Computed values

MgSiAsP [I212121]
functional: DD-RSH-CAM with spin-orbit coupling
offset of the lowest direct gap above the band gap calculated with DD-RSH-CAM: 0.00 eV

ordered Mg0.25Cd0.25Zn0.5Se [I-42m, No. 121]
functional: r2SCAN
net magnetic moment μ: 0.0 Bohr magnetons per atom

SnGeS4 [I-4]
functional: HSE06
computed energy gap: 3.2 eV

cubic Na3PSe4 [I-43m]
functional: r2SCAN+rVV10
E_f: -0.9 eV/atom

stannite Cu2ZnGeS4(001)
functional: r2SCAN
remark: may be polar
surface energy γ: 1.3 J m-2

rock-salt SnS [Fm-3m, No. 225]
functional: r2SCAN
net magnetic moment μ: 0.0 Bohr magnetons per atom

FeAl2O4 spinel
functional: r2SCAN
net magnetic moment μ: 0.0 Bohr magnetons per atom

NiSeO4(011) [Cmcm, No. 63]
functional: r2SCAN+U
surface energy γ: 0.6 J m-2

BaRu2O6 [P-31m], j: 0.9, double counting: following, kelvin: 600
functional: r2SCAN+DMFT at 600 K with J = 0.9 eV
proportion of states on the magnetic ions at the poorer edge of the DMFT band gap, defined as 0 if the gap is absent or set by a broad band: 48 %

ScZr2N [Cmmm, No. 65]
functional: r2SCAN
net magnetic moment μ: 0.0 Bohr magnetons per atom

elpasolite K2NaAlF6
functional: r2SCAN
bulk modulus: 54 GPa

Ti3C2N [Immm, No. 71]
functional: r2SCAN
average volume per atom: 10 Å³ per atom